tetragonal CoScC2 [No. 129] by r²SCAN → free-carrier plasma frequency 2.81 eV, rms band velocity at the Fermi level 5.16 ×10⁵ m/s, ρ0 × λ 32.4 ×10⁻¹⁶ Ω m², smallest principal plasma frequency 2.50 eV, maximum plasma frequency 3.34 eV, resistivity scaling figure of merit ρλ for the best axis 24.5 ×10⁻¹⁶ Ω m²
hexagonal Sn3PtRh2Y3 [No. 189] by r²SCAN → free-carrier plasma frequency 3.53 eV, rms band velocity at the Fermi level 4.54 ×10⁵ m/s, ρ0 × λ 19.8 ×10⁻¹⁶ Ω m², smallest principal plasma frequency 2.67 eV, maximum plasma frequency 4.82 eV, resistivity scaling figure of merit ρλ for the best axis 11.0 ×10⁻¹⁶ Ω m²
CaPtAuAl5 [Imm2] by r²SCAN → free-carrier plasma frequency 5.14 eV, rms band velocity at the Fermi level 8.83 ×10⁵ m/s, ρ0 × λ 17.2 ×10⁻¹⁶ Ω m², smallest principal plasma frequency 4.91 eV, maximum plasma frequency 5.46 eV, resistivity scaling figure of merit ρλ for the best axis 15.1 ×10⁻¹⁶ Ω m²
orthorhombic Ga2Zn6Au [No. 71] by r²SCAN → free-carrier plasma frequency 7.12 eV, rms band velocity at the Fermi level 10.5 ×10⁵ m/s, ρ0 × λ 11.0 ×10⁻¹⁶ Ω m², smallest principal plasma frequency 6.80 eV, maximum plasma frequency 7.40 eV, resistivity scaling figure of merit ρλ for the best axis 10.1 ×10⁻¹⁶ Ω m²
Hf4Co3Cu [Pmm2] by r²SCAN → free-carrier plasma frequency 2.66 eV, rms band velocity at the Fermi level 2.57 ×10⁵ m/s, ρ0 × λ 19.9 ×10⁻¹⁶ Ω m², smallest principal plasma frequency 2.04 eV, maximum plasma frequency 3.36 eV, resistivity scaling figure of merit ρλ for the best axis 12.9 ×10⁻¹⁶ Ω m²
NbPd4Al5 [P4/mmm] by r²SCAN → free-carrier plasma frequency 5.18 eV, rms band velocity at the Fermi level 6.87 ×10⁵ m/s, ρ0 × λ 13.4 ×10⁻¹⁶ Ω m², smallest principal plasma frequency 4.63 eV, maximum plasma frequency 5.44 eV, resistivity scaling figure of merit ρλ for the best axis 12.1 ×10⁻¹⁶ Ω m²
rhombohedral Al4Ir2RhLa [No. 166] by r²SCAN → free-carrier plasma frequency 4.15 eV, rms band velocity at the Fermi level 5.74 ×10⁵ m/s, ρ0 × λ 17.6 ×10⁻¹⁶ Ω m², smallest principal plasma frequency 2.17 eV, maximum plasma frequency 4.85 eV, resistivity scaling figure of merit ρλ for the best axis 13.1 ×10⁻¹⁶ Ω m²
monoclinic Sc6AsP2Te3 [No. 12] by r²SCAN → free-carrier plasma frequency 3.51 eV, rms band velocity at the Fermi level 4.74 ×10⁵ m/s, ρ0 × λ 19.5 ×10⁻¹⁶ Ω m², smallest principal plasma frequency 2.05 eV, maximum plasma frequency 4.08 eV, resistivity scaling figure of merit ρλ for the best axis 14.3 ×10⁻¹⁶ Ω m²
monoclinic MnTl2Sb2Se6 [No. 12] by r2SCAN+rVV10 → free-carrier plasma frequency 2.02 eV, rms band velocity at the Fermi level 3.09 ×10⁵ m/s, ρ0 × λ 40.0 ×10⁻¹⁶ Ω m², smallest principal plasma frequency 1.79 eV, maximum plasma frequency 2.21 eV, resistivity scaling figure of merit ρλ for the best axis 33.1 ×10⁻¹⁶ Ω m²
rhombohedral Zn2Ni15Ca2 [No. 166] by r²SCAN → free-carrier plasma frequency 3.28 eV, rms band velocity at the Fermi level 2.24 ×10⁵ m/s, ρ0 × λ 14.5 ×10⁻¹⁶ Ω m², smallest principal plasma frequency 3.13 eV, maximum plasma frequency 3.36 eV, resistivity scaling figure of merit ρλ for the best axis 13.8 ×10⁻¹⁶ Ω m²
monoclinic Al9Ni3La2 [No. 15] by r²SCAN → free-carrier plasma frequency 1.94 eV, rms band velocity at the Fermi level 2.38 ×10⁵ m/s, ρ0 × λ 35.2 ×10⁻¹⁶ Ω m², smallest principal plasma frequency 1.66 eV, maximum plasma frequency 2.22 eV, resistivity scaling figure of merit ρλ for the best axis 27.9 ×10⁻¹⁶ Ω m²
La4Pd2O [I4/mmm] by r²SCAN → free-carrier plasma frequency 2.71 eV, rms band velocity at the Fermi level 3.00 ×10⁵ m/s, ρ0 × λ 22.7 ×10⁻¹⁶ Ω m², smallest principal plasma frequency 1.71 eV, maximum plasma frequency 3.10 eV, resistivity scaling figure of merit ρλ for the best axis 17.9 ×10⁻¹⁶ Ω m²
NiAs-type MnSb [P63/mmc] by r²SCAN → free-carrier plasma frequency 4.88 eV, rms band velocity at the Fermi level 6.92 ×10⁵ m/s, ρ0 × λ 15.8 ×10⁻¹⁶ Ω m², smallest principal plasma frequency 4.82 eV, maximum plasma frequency 5.00 eV, resistivity scaling figure of merit ρλ for the best axis 14.3 ×10⁻¹⁶ Ω m²
hexagonal Ga4Rh2Zr3 [No. 174] by r²SCAN → free-carrier plasma frequency 2.78 eV, rms band velocity at the Fermi level 3.57 ×10⁵ m/s, ρ0 × λ 24.3 ×10⁻¹⁶ Ω m², smallest principal plasma frequency 1.96 eV, maximum plasma frequency 3.94 eV, resistivity scaling figure of merit ρλ for the best axis 13.6 ×10⁻¹⁶ Ω m²
LaMoPO [P4/nmm] by r²SCAN → free-carrier plasma frequency 2.77 eV, rms band velocity at the Fermi level 4.16 ×10⁵ m/s, ρ0 × λ 27.8 ×10⁻¹⁶ Ω m², smallest principal plasma frequency 0.31 eV, maximum plasma frequency 3.39 eV, resistivity scaling figure of merit ρλ for the best axis 18.6 ×10⁻¹⁶ Ω m²
monoclinic Ti3C2O [No. 12] by r²SCAN → free-carrier plasma frequency 4.54 eV, rms band velocity at the Fermi level 4.60 ×10⁵ m/s, ρ0 × λ 11.8 ×10⁻¹⁶ Ω m², smallest principal plasma frequency 4.01 eV, maximum plasma frequency 4.79 eV, resistivity scaling figure of merit ρλ for the best axis 10.7 ×10⁻¹⁶ Ω m²